Calculated properties

| Formula | Symmetry | Functional | Remark | net magnetic moment μ [μ_B/atom] |
|---|---|---|---|---|
| SrLaScHfO6 | Pc | r²SCAN | - | 0.00 |
| potassium hafnium titanium nitride KHf2TiN4 | R3m | r²SCAN | - | 0.00 |
| MgB2C2 | Pbcn | r²SCAN | - | 0.00 |
| Co2Mn3O8 | P4332 | r2SCAN+U | - | 0.23 |
| vanadium silicide V3Si | P42/n | GGA-PBEsol | - | 0.00 |
| erbium zinc silicide Er3Zn6Si2 | R-3m | r²SCAN | 4f moments left out | 0.00 |
| K2MgAu9 | Pmm2 | GGA-PBEsol | - | 0.00 |
| Na3Er4CuPd24O32 | Imm2 | r²SCAN | 4f moments left out | 0.00 |